crystal	system	method	remark	thermodynamic transition level ε(0/-2) referenced to the valence band maximum of monoclinic HfO2 [eV]	depth of the 0/-2 charge transition level (CTL) below the CB edge of monoclinic HfO2 [eV]	Fermi level above the amorphous SiO2 VBM at which charge states 0 and -2 have equal formation energy [eV]	depth of the (0/-2) defect level below the conduction band edge of amorphous SiO2 [eV]
near-interface O interstitial in the m-HfO2(001)/a-SiO2 stack	depth of 0.1 Å in amorphous SiO2 from interface 2, 2 Si neighbor(s) in charge state 0, 2 Si neighbor(s) in charge state -2	HSE06	one site in one model; includes a wider rearrangement of the stack; the defect moves or rebonds away from this site; its depth differs with its charge; this method missed its lab check	1.23	4.45	1.84	5.63